Computed values

InGaO3 (space group R-3); HSE06@PBE; calculated electronic band gap: 3.28 eV; vs measured: InGaO3 (β-Ga2O3 type, C2/m): band gap 3.3 eV (approximate)
In1 O8 Si2 V1 (space group I$\bar{4}$m2); PBEsol0; calculated min. direct gap: 3.187 eV